{"compound": "GaAlIn2As2Sb2", "space_group": "Pm, monoclinic", "method": "PET-MAD-S 1.6 (machine-learned potential)", "mixing energy relative to InGaAsSb and InAlAsSb in the R3m structure [meV atom⁻¹]": 1.431}